When the gas-phase dissociative ionization e⁻ + Si(OMe)3(O2CH) → Si(OMe)3 + O2CH⁺ (rearranged) + 2 e⁻ is calculated with ωB97M-V//ωB97X-D3(BJ) (remark: not checked against measurements), the thermochemical threshold energy at 0 K is 13.07 eV.